Computed values

crystal; symmetry; case; method; result
OsIrBeB2; P4/nmm, tetragonal; -; DFT (r2SCAN); cell volume per atom 9.8 Å³/atom
NaBa2IO6; Fm-3m, cubic; -; DFT (r2SCAN); net magnetic moment μ 0.00 μB per atom
Ag2Pt2O3; I41/amd; temperature: 300; Boltzmann equation in PET-MAD, on a structure that the potential relaxed and DFT didn't; "relative coherence contribution to the lattice thermal conductivity at 300 K (BTE, machine-learned potential) 5 %; fractional four-phonon scattering rate Γ_4/Γ_tot of heat-carrying phonons at 300 K from the Boltzmann transport equation (BTE) using an ML interatomic potential 18 %; mean free path above which phonons carry half of the heat at 300 K (Boltzmann transport, machine-learned potential) 17.6 nm"
NaAu4Hg; F-43m; wavelength: 633, thickness: 10; DFT (r2SCAN); "C*_ab 4; flat-surface absorptance averaged over the solar spectrum 41 %; luminous transmittance in daylight (10 nm film) 23 %; width of the energy window where the principal components of Re ε differ in sign 0.00 eV; ΔR between polarizations at 633 nm 0 points"